| crystal | case | theory | remark | polymorph energy of the parent crystal versus bulk wurtzite (P63mc) [meV per cation] |
|---|---|---|---|---|
| cubic AlN (100) slab model (rock salt, Fm-3m, 8 cation layers, no substrate) | 2×2 slab, coverage of 3 H2O per 32 Å² on each face | r2SCAN on r2SCAN+rVV10 geometries | not checked against measurements | 331.0 |